First-principles data

compound	space group	method	V/N [A^3/atom]
Cu1 Ir2 Rh1	Pmm2, #25	PET-OMat-S (machine-learned potential)	13.8